First-principles data

| crystal | space group | functional | cell length a [Å] | b [Å] | lattice constant c [Å] | calculated density [g/cc] | mean NN distance [Å] | smallest first-neighbour distance of hydrogen [Å] |
|---|---|---|---|---|---|---|---|---|
| orthorhombic GeH3Cl | Cmc21, #36 | HSE06+D3 | 7.242 | 5.587 | 8.396 | 2.172 | 1.651 | 1.515 |